A sheet of Y$_2$CI$_2$ [P$\bar{3}$m1] (1 layer) was studied in HSE06+D3, where its calculated smallest direct gap equals 1.639 eV and its hole mass (harmonic mean over directions) equals 0.342 m_e.